Cu2MgO4 [#227], bands: r2scan by constrained RPA (on r²SCAN's bands without spin) => on-site Coulomb repulsion U in the frontier d bands from constrained RPA 2.8 eV, Hund's exchange JH of the frontier d bands from constrained RPA 0.37 eV, U/W for the frontier d manifold in the constrained random-phase approximation 2.05, ion-to-ion electron-transfer cost over the orbitals' spread due to hopping 2.59